Calculated properties

DFT-PBEsol gives trigonal PbSiCSn (P3m1) an electronic density of states near the Fermi level (within about 0.4 eV) of 0.342 states/eV per atom.

PW91 gives hexagonal MoB₂ (P6₃/mmc) an electronic density of states near the Fermi level (within about 0.4 eV) of 0.296 states/eV per atom.

PBE+D3 predicts that orthorhombic Ag₂In (Pmm2) has an electronic density of states near the Fermi level (within about 0.4 eV) of 0.284 states/eV per atom.

DFT-PBE predicts that RuCo11 (Pmm2) (-3% biaxial strain in the (001) plane) has an electronic density of states near the Fermi level (within about 0.4 eV) of 1.093 states/eV per atom, an electron spin polarization in an energy window around EF of -29.45 %, a maximum spin magnetic moment on a single atom of 1.678 μB and a mean in-plane stress σ∥ (positive = tensile) of -13.33 GPa.

DFT-PBE gives orthorhombic PdAu (Imm2) (remark: doubtful: the average over energy may be far from the value at the Fermi level itself, and can even change the other way) an electronic density of states near the Fermi level (within about 0.4 eV) of 0.729 states/eV per atom.

GFN1-xTB (tight binding) gives monoclinic Ge₂Si₅C₅ (Cm) an electronic density of states near the Fermi level (within about 0.4 eV) of 0.152 states/eV per atom.

DFT-PBEsol gives hexagonal V₄CP₂ (P6̄2m) an electronic density of states near the Fermi level (within about 0.4 eV) of 0.643 states/eV per atom.

DFT-PBEsol predicts that trigonal AgAu₆In₅ (P3m1) has an electronic density of states near the Fermi level (within about 0.4 eV) of 0.337 states/eV per atom.

DFT-PBE gives trigonal NbW₂ReSe₈ (P3m1) an electronic density of states near the Fermi level (within about 0.4 eV) of 0.381 states/eV per atom, an electron spin polarization in an energy window around EF of 12.94 % and a maximum spin magnetic moment on a single atom of 0.473 μB.

PBE+D3(BJ) predicts that hexagonal SbVSe₄ (P6̄m2) (spins alternating (0001) planes) has an electronic density of states near the Fermi level (within about 0.4 eV) of 0.515 states/eV per atom, a maximum spin magnetic moment on a single atom of 0.948 μB and a ΔE with respect to the FM-initialized state of 6.41 meV per V atom.

revPBE+D3(BJ) predicts that orthorhombic AgAu₃O₈ (Amm2) (on the lattice of AgCu3O8) has an electronic density of states near the Fermi level (within about 0.4 eV) of 0.487 states/eV per atom.

DFT-PBEsol gives orthorhombic Hf₂WTaO₈ (Cmmm) (-3% biaxial strain in the (001) plane) an electronic density of states near the Fermi level (within about 0.4 eV) of 0.526 states/eV per atom.

DFT (r2SCAN) predicts that orthorhombic Ti₃MoAl₈ (Imm2) (-3% uniaxial strain along [100]) has an electronic density of states near the Fermi level (within about 0.4 eV) of 0.497 states/eV per atom.

DFT-PBE predicts that trigonal TaSi₇C₄Ge₄ (P3m1) has an electronic density of states near the Fermi level (within about 0.4 eV) of 0.277 states/eV per atom.

r²SCAN+D3(BJ) gives monoclinic Ti₂Sn₂S₅Se₃ (Pm) (-1.6% uniaxial strain along [100]) (remark: doubtful: the average over energy may be far from the value at the Fermi level itself, and can even change the other way) an electronic density of states near the Fermi level (within about 0.4 eV) of 0.199 states/eV per atom.

DFT-PBEsol predicts that Ta2HfNbCo6Ga2 (P3m1) has an electronic density of states near the Fermi level (within about 0.4 eV) of 1.245 states/eV per atom.

DFT-PBEsol gives orthorhombic Fe₃Co₂Ni₇ (Pmm2) (+3.6% biaxial strain in the (001) plane, other dimensions held) an electronic density of states near the Fermi level (within about 0.4 eV) of 0.883 states/eV per atom, an electron spin polarization in an energy window around EF of -57.17 %, a maximum spin magnetic moment on a single atom of 2.911 μB, a strain energy of 36.96 meV/atom and a mean in-plane stress σ∥ (positive = tensile) of 14.53 GPa.

rev-vdW-DF2 gives tetragonal Sn₂CuO₃ (P4/nmm) an electronic density of states near the Fermi level (within about 0.4 eV) of 0.219 states/eV per atom.

AM05 predicts that orthorhombic TiTaC (Imma) has an electronic density of states near the Fermi level (within about 0.4 eV) of 0.625 states/eV per atom.

DFT-PBEsol predicts that Au7Ag3Sn2Bi3 (P3m1) (at 6 GPa) has an electronic density of states near the Fermi level (within about 0.4 eV) of 0.341 states/eV per atom.

r²SCAN+rVV10 gives monoclinic TiIr₃O₈ (C2/m) (+3.6% uniaxial strain along [010]) an electronic density of states near the Fermi level (within about 0.4 eV) of 0.417 states/eV per atom.

DFT (r2SCAN) predicts that tetragonal RbAu₄In₂ (I4/mcm) (-0.8% uniaxial strain along [001]) has an electronic density of states near the Fermi level (within about 0.4 eV) of 0.337 states/eV per atom, a strain energy of 0.698 meV/atom and a stress along the uniaxial loading direction (positive for tension) of -1.199 GPa.

optB88-vdW gives hexagonal HfV₄C₃ (P6₃/mmc) (+2% uniaxial strain along [0001]) an electronic density of states near the Fermi level (within about 0.4 eV) of 0.708 states/eV per atom.

DFT-PBEsol predicts that tetragonal CuZnO₂ (P4/nmm) has an electronic density of states near the Fermi level (within about 0.4 eV) of 0.301 states/eV per atom.